Simulation summary

When an isolated system of one neutral lutetium atom and one neutral tantalum atom (lowest electronic state found, the interaction energy over the bare nuclei's repulsion) is calculated with scalar-relativistic r²SCAN (remark: not checked against measurements; lacks spin-orbit coupling, which matters here), the screening function φ(1.1 Å) is 0.00225, the screening function φ(1.2 Å) is 0.00151, the screening function φ(1.3 Å) is 0.00102, the screening function φ(1.4 Å) is 0.000674, the screening function φ(1.5 Å) is 0.000432 and the screening function φ(1.6 Å) is 0.000267.